Simulation summary

Task: estimate the LDA result for InN₃ScY (space group Imm2) (remark: doubtful).
Answer: harmonic mean of the directional hole effective masses 0.602 m₀

Task: estimate the vdW-DF3-opt1 result for MgSiO3 (space group C2/m).
Answer: harmonic mean of the directional hole effective masses 2.577 m₀

Task: estimate the PBEsol result for LiMgNaTe₂ (space group I-4m2).
Answer: harmonic mean of the directional hole effective masses 0.531 m₀

Q: What does AK13 give for AlAu₂BSe₄ (space group I-4) (remark: doubtful)?
A: The harmonic mean of the directional hole effective masses is 0.588 m₀.

Q: What does PBEsol give for Al₂SeSi (space group I-42d)?
A: The harmonic mean of the directional hole effective masses is 0.556 m₀, the isotropic shear modulus μ (Hill approximation) is 31.26 GPa, the E_Hill is 80.50 GPa, the single-crystal elastic constant C11 is 89.53 GPa and the single-crystal elastic constant C12 is 51.51 GPa.

Q: What does rMS-RPBEl give for Al₂BGaN₄ (space group I-42m)?
A: The harmonic mean of the directional hole effective masses is 0.588 m₀.

Q: What does LAK give for BaBrPSr (space group R3m) (remark: doubtful)?
A: The harmonic mean of the directional hole effective masses is 2.291 m₀.

Q: What does r2SCAN give for Cu₂MnTe₄Zr (space group Fmm2)?
A: The harmonic mean of the directional hole effective masses is 1.155 m₀, the isotropic shear modulus μ (Hill approximation) is 11.45 GPa, the E_Hill is 31.88 GPa, the largest normal-mode wavenumber at the simulation cell's Brillouin-zone center is 225.7 cm⁻¹, the largest local magnetic moment (spin contribution) is 4.469 μ_B and the VRH Poisson's ratio is 0.393.

Task: estimate the r2SCAN result for GaAl3Sb2As2 (space group Pmm2).
Answer: harmonic mean of the directional hole effective masses 0.197 m₀, largest normal-mode wavenumber at the simulation cell's Brillouin-zone center 355.2 cm⁻¹ and ΔE_mix vs. Pmm2 GaAl₃As₄ and Pmm2 GaAl₃Sb₄ 38.12 meV/atom

Task: estimate the N12 result for Si7Ge5P16 (space group P1) (remark: doubtful).
Answer: harmonic mean of the directional hole effective masses 1.466 m₀

Q: What does LDA give for O₈Pb₆Si (space group F-43m) (remark: doubtful)?
A: The harmonic mean of the directional hole effective masses is 1.889 m₀.

Q: What does AK13 give for Al4Si3GeP4 (space group Cm)?
A: The harmonic mean of the directional hole effective masses is 0.345 m₀.